crystal & case & functional & remark & reaction energy of filling the O vacancy (negative if favourable) (from ½N2, charge 0 when empty and -1 when filled, Fermi level at the conduction band minimum) [eV] & reaction energy of filling the O vacancy (negative if favourable) (from ½N2, charge +2 when empty and -1 when filled, Fermi level at the conduction band minimum) [eV] \\
\hline
nitrogen incorporated in place of oxygen in a low-density amorphous InGaZnO$_{4}$ network (mass density 5.53 g/cm³) & O site, original bond lengths 1.87 Å (Ga) and 2.11, 2.24, 2.42 Å (In) & r2SCAN & a learned potential made the glass; not checked against measurements, and a related check on crystals missed; one site in one model & 0.36 & 0.76 \\